At the r2SCAN+rVV10 level, Fm-3m AgBr (110) covered by P2_1/c HfO2 (10-1) shows a work of separation W_sep of 0.92 J/m2, a shortest distance across the interface of 2.08 angstrom and a dipole-induced potential shift at the interface of -0.79 eV.

According to r2SCAN+rVV10, F-43m AgI (110) covered by F-43m AlAs (110) has a work of separation W_sep of 0.56 J/m2, a shortest distance across the interface of 2.49 angstrom and a dipole-induced potential shift at the interface of -0.40 eV.

At the r2SCAN+rVV10 level, P6_3/mmc InGaO3 (0001) covered by R-3m Ba3V2O8 (0001) shows a work of separation W_sep of 0.25 J/m2, a shortest distance across the interface of 2.97 angstrom and a dipole-induced potential shift at the interface of 0.41 eV.

At the r2SCAN+rVV10 level, a Cu (111)/Ca-terminated CaZrO3 (010) stack (remark: this method failed a lab check: a work of adhesion's change between two substrates) shows a work of separation W_sep of 0.96 J/m2, an effective work of adhesion min(W_sep, 2γ_metal) of 0.96 J/m2 and a wetting angle of 119 degrees.

At the r2SCAN+rVV10 level, F-43m InAs(100) on Pnma MoO3(100) shows a work of separation W_sep of 0.32 J/m2, a shortest distance across the interface of 2.39 angstrom and a dipole-induced potential shift at the interface of -1.85 eV.

According to r2SCAN+rVV10, Pm-3m ErMg(100) on P-31c Ti6O(0001) has a work of separation W_sep of 2.95 J/m2, a shortest distance across the interface of 2.79 angstrom and a contact potential across the interface of -1.56 eV.

According to r2SCAN+rVV10, I-42d AgInSe2(101) on P42/mnm MgF2(110) has a work of separation W_sep of 0.59 J/m2, a shortest distance across the interface of 2.29 angstrom and a dipole-induced potential shift at the interface of 0.16 eV.

According to r2SCAN+rVV10, P2_1/c La2SiO5 (10-1) covered by P-3m1 La2O2S (01-11) has a work of separation W_sep of 0.87 J/m2, a shortest distance across the interface of 2.49 angstrom and a dipole-induced potential shift at the interface of -0.12 eV.

According to r2SCAN+rVV10, Fm-3m GeTe (110) covered by F-43m InP (110) has a work of separation W_sep of 0.85 J/m2, a shortest distance across the interface of 2.57 angstrom and a dipole-induced potential shift at the interface of -0.17 eV.

According to r2SCAN+rVV10, Fm-3m ScAs(100) on Fm-3m Cu(100) has a work of separation W_sep of 2.04 J/m2, a shortest distance across the interface of 2.48 angstrom and a contact potential across the interface of -0.32 eV.

According to r2SCAN+rVV10, Pbam Ru5Si3(110) on Pm-3m SrHg(110) has a work of separation W_sep of 2.72 J/m2, a shortest distance across the interface of 2.76 angstrom and a contact potential across the interface of 1.92 eV.

According to r2SCAN+rVV10, Pmc2_1 InGaN2 (100) [wurtzite (11-20)] covered by C2/m Al2O3 (100) has a work of separation W_sep of 0.75 J/m2, a shortest distance across the interface of 2.04 angstrom and a dipole-induced potential shift at the interface of -0.16 eV.

At the r2SCAN+rVV10 level, P4/nmm LaOF (001) covered by I4_1/amd Mo2N (001) (remark: this method failed a lab check: work of separation) shows a work of separation W_sep of 1.19 J/m2.

At the r2SCAN+rVV10 level, Fm-3m ScB12 (111) covered by Fm-3m Au (111) shows a work of separation W_sep of 2.82 J/m2, a shortest distance across the interface of 2.17 angstrom and a contact potential across the interface of 0.05 eV.

According to r2SCAN+rVV10, I-42d ZnSnP2(110) on P-4m2 AlInP2(112) [zincblende (110)], fit 2 has an ideal work of separation of 1.92 J/m2, a minimum film–substrate interatomic distance of 2.36 angstrom and a dipole-induced energy shift at the interface of 0.10 eV.

According to r2SCAN+rVV10, C2/m AlWO4 (20-1) covered by P6_3/mmc WSe2 (0001) has a work of separation W_sep of 0.34 J/m2, a shortest distance across the interface of 2.97 angstrom and a dipole-induced potential shift at the interface of -0.50 eV.

According to r2SCAN+rVV10, Fm-3m LaP(100) on R-3m AgInO2(01-12) has a work of separation W_sep of 1.06 J/m2, a shortest distance across the interface of 2.31 angstrom and a dipole-induced potential shift at the interface of -0.72 eV.

At the r2SCAN+rVV10 level, Fm-3m YSb (100) covered by Fm-3m Co2FeAl (100) shows a work of separation W_sep of 2.09 J/m2, a shortest distance across the interface of 2.47 angstrom and a contact potential across the interface of 0.08 eV.

At the r2SCAN+rVV10 level, Aea2 Si2CN4 (100) covered by F-43m BeS (110) shows a work of separation W_sep of 0.91 J/m2, a shortest distance across the interface of 1.62 angstrom and a dipole-induced potential shift at the interface of -0.05 eV.

At the r2SCAN+rVV10 level, P4/nmm NdSF (001) covered by Pm-3m LaZn (100) (remark: this method failed a lab check: work of separation) shows a work of separation W_sep of 1.36 J/m2.

According to r2SCAN+rVV10, F-43m AlP (110) covered by P4/mbm V3B2 (100) (remark: this method failed a lab check: work of separation) has a work of separation W_sep of 3.37 J/m2.

At the r2SCAN+rVV10 level, I4/mmm HfH2(112) on Fm-3m Co2MnSi(110) shows a work of separation W_sep of 2.79 J/m2, a shortest distance across the interface of 1.98 angstrom and a contact potential across the interface of -1.47 eV.

According to r2SCAN+rVV10, Fdd2 TiP2S6 (100) covered by Fm-3m Pt (110) (remark: this method failed a lab check: work of separation) has a work of separation W_sep of 1.80 J/m2.

At the r2SCAN+rVV10 level, an Ag (001)/WO2 (111) stack shows a work of separation W_sep of 1.18 J/m2, an effective work of adhesion min(W_sep, 2γ_metal) of 1.18 J/m2, a wetting angle of 95 degrees and an interlayer distance at the interface of 2.03 angstrom.

According to r2SCAN+rVV10, I4/mmm In(101) on P-3m1 SnS2(0001) (remark: this method failed a lab check: work of separation) has a work of separation W_sep of 0.53 J/m2.

At the r2SCAN+rVV10 level, C2/m HgCdO2 (100) covered by Pmc2_1 AlGaN2 (010) [wurtzite (10-10)] shows a work of separation W_sep of 1.01 J/m2, a shortest distance across the interface of 1.92 angstrom and a dipole-induced potential shift at the interface of 0.29 eV.

At the r2SCAN+rVV10 level, P6/mmm MgB2 (10-11) covered by R-3m PtCoO2 (01-12) shows a work of separation W_sep of 2.40 J/m2, a shortest distance across the interface of 1.46 angstrom and a contact potential across the interface of 1.40 eV.

At the r2SCAN+rVV10 level, Pmn2_1 AgCu2PS4 (010) covered by P4_2/mnm TiO2 (100) shows a work of separation W_sep of 0.23 J/m2, a shortest distance across the interface of 2.14 angstrom and a dipole-induced potential shift at the interface of 0.28 eV.

At the r2SCAN+rVV10 level, I4_1/amd MoB (001) covered by I4/mmm In (001) shows a work of separation W_sep of 1.95 J/m2, a shortest distance across the interface of 2.38 angstrom and a contact potential across the interface of -0.59 eV.

According to r2SCAN+rVV10, P3_121 Te (10-10) covered by F-43m ZrCoBi (110) has a work of separation W_sep of 1.54 J/m2, a shortest distance across the interface of 2.53 angstrom and a dipole-induced potential shift at the interface of -0.51 eV.

According to r2SCAN+rVV10, Pm-3m TiIr3(110) on Fddd Sc2Se3(001) (remark: this method failed a lab check: work of separation) has a work of separation W_sep of 2.30 J/m2.

According to r2SCAN+rVV10, R-3m AgScO2 (0001) covered by Cmcm HfGe2 (010) (remark: this method failed a lab check: work of separation) has a work of separation W_sep of 2.01 J/m2.